{"compound": "Ga4Te2SeS", "system": "neutral V_Ga (site 5 of 8) in a sheet, simulation box of 32 atoms", "method": "r2SCAN+D3(BJ)", "remark": "doubtful", "ionisation energy [eV]": 5.48}
{"compound": "RbNdS2", "space_group": "#166", "system": "(11-20) slab, 4.1 Å slab", "method": "HSE", "ionisation energy [eV]": 5.35}
{"compound": "GeGaSbSe", "space_group": "#156", "system": "ultrathin sheet, 2-layer stack", "method": "DFT-LDA", "remark": "doubtful", "ionisation energy [eV]": 5.10}
{"compound": "Li4BaBi2", "space_group": "#166", "system": "(10-11) slab, 12.4 Å slab", "method": "r²SCAN", "ionisation energy [eV]": 3.21}
{"compound": "GeI2", "space_group": "R-3m", "system": "sheet, 3 layers", "method": "DFT-LDA", "ionisation energy [eV]": 5.97}
{"compound": "La2Pd2O5", "space_group": "#84", "system": "(110) slab, 9.4 Å slab", "method": "HSE", "ionisation energy [eV]": 4.11}
{"compound": "SbAsO3", "system": "ultrathin sheet", "method": "GGA-PBEsol", "ionisation energy [eV]": 6.00}
{"compound": "Sr2TiO3F2", "space_group": "#129", "system": "(100) slab, 5.6 Å slab", "method": "r2SCAN+D3(BJ)", "ionisation energy [eV]": 5.67}
{"compound": "MnTa2F12", "space_group": "#2", "system": "ultrathin sheet, 2-layer stack", "method": "DFT-LDA", "ionisation energy [eV]": 7.09}
{"compound": "Mg3SeTe2", "space_group": "Cc", "system": "(010) surface, 20.0 Å film", "method": "HSE", "ionisation energy [eV]": 6.30}
{"compound": "Sc2CrH6", "space_group": "#225", "system": "(111) slab, 3.7 Å slab", "method": "r2SCAN+rVV10", "ionisation energy [eV]": 3.20}
{"compound": "KTlCdSnTe4", "space_group": "I222", "system": "(010) surface, 16.8 Å film", "method": "vdW-DF-cx", "ionisation energy [eV]": 5.59}
{"compound": "Ga4BP4Sb", "space_group": "#160", "system": "(11-20) slab, 7.6 Å slab", "method": "GGA-PBEsol", "ionisation energy [eV]": 4.82}
{"compound": "KMnCl3", "space_group": "#127", "system": "(100) slab, 6.9 Å slab", "method": "HSE", "remark": "not the ground state", "ionisation energy [eV]": 6.47}
{"compound": "InAl5As6", "space_group": "#5", "system": "(100) slab, 18.3 Å slab", "method": "r²SCAN", "ionisation energy [eV]": 5.54}
{"compound": "ScSbSe2Te", "system": "ultrathin sheet", "method": "r²SCAN", "remark": "doubtful", "ionisation energy [eV]": 4.97}
{"compound": "As2S2Se", "space_group": "#14", "system": "ultrathin sheet, layer number N = 1", "method": "rVV10", "ionisation energy [eV]": 5.73}
{"compound": "AgCl", "space_group": "#136", "system": "(100) slab, 3.5 Å slab", "method": "HSE12", "ionisation energy [eV]": 6.57, "expt.": "AgCl (Fm-3m): ionisation energy = 7.55 eV (UPS)"}
{"compound": "Sc2InN3", "space_group": "#129", "system": "(100) slab, 9.6 Å slab", "method": "r²SCAN", "ionisation energy [eV]": 3.61}
{"compound": "BeCdHgTe3", "space_group": "#8", "system": "(010) slab, 6.5 Å slab", "method": "HSE", "ionisation energy [eV]": 5.63}
{"compound": "TbOCl", "space_group": "#129", "system": "(100) slab, 5.8 Å slab", "method": "GGA-PBEsol", "ionisation energy [eV]": 3.90}
{"compound": "FrTl2Cl3", "space_group": "I4/mmm", "system": "(100) surface, 7.0 Å film", "method": "r2SCAN+SOC", "ionisation energy [eV]": 5.60}
{"compound": "BiAsSe3", "space_group": "R3m", "system": "sheet, 3 layers", "method": "HISS", "remark": "doubtful", "ionisation energy [eV]": 5.98}
{"compound": "Cd5HgTe6", "space_group": "#5", "system": "(100) slab, 13.8 Å slab", "method": "GGA-PBEsol", "ionisation energy [eV]": 5.12}